Calculations on NW2 (space group P-31m) ((0001) biaxial strain, ε = +1%) with PW91 yield a density of states within about 0.2 eV of the Fermi energy of 0.479 states/eV per atom.

With DFT-r2SCAN, we obtain for Ta5TiC2N4 (space group Cm) a density of states within about 0.4 eV of the Fermi energy of 0.312 states/eV per atom.

Calculations on MoS2Se2W (space group P-6m2) ((0001) biaxial strain, ε = +1%) with r2SCAN+D3(BJ)-ATM yield a volume per atom of 19.7 Å³ per atom.

With DFT-HSE06, we obtain for AgI2Rb (space group P-3m1) a calculated band gap E_g of 3.38 eV.

Calculations on Si6VW2 (space group Fmmm) with DFT-PBE yield a volume per atom of 13.5 Å³ per atom.

Calculations on ordered InTe0.5Se0.5 (space group R3m) (at 8 GPa) with r2SCAN+D3(BJ) yield a cell length a of 3.962 Å, a length of lattice vector c of 24.03 Å, a mass per unit volume of 6.652 g/cm³, a mean distance to the closest neighbouring atom of 2.653 Å, a shortest Se nearest-neighbour distance of 2.600 Å and a maximum first-shell Se–neighbour separation r_max of 2.600 Å.

Calculations on As2Ga4PSb (space group Pmm2) with GFN1-xTB (tight binding) yield a Voigt–Reuss–Hill shear modulus of 29.73 GPa, a Young's modulus (Voigt–Reuss–Hill average) of 76.45 GPa, a ν (Hill average) of 0.286, a H_V (empirical estimate) of 4.489 GPa, a polycrystalline longitudinal sound velocity of 4.508 km s⁻¹ and a transverse elastic wave velocity in the polycrystal of 2.469 km s⁻¹.

With PET-MAD-S 1.6+D3(BJ) (machine-learned potential), we obtain for ordered SnS1.25Se0.75 (space group P3m1) an E_form of -0.53 eV per atom.

With PBE0, we obtain for Pb2SnTiO6 (space group P4mm) (+2.4% uniaxial strain along [110]) a calculated direct band gap of 3.963 eV.

With DFT-PBEsol, we obtain for Cu2AsBr (space group P3m1) (+1.5% uniaxial strain along [11-20]) a volume per atom of 19.9 Å³ per atom.

Calculations on CGe2Pb (space group R3m) with PET-MAD-S 1.6 (machine-learned potential) yield a volume per atom of 21.0 Å³ per atom.

Calculations on Ta3VSe8 (space group P3m1) with DFT-HSE06 yield a total magnetic moment per atom of 0.24 μB per atom.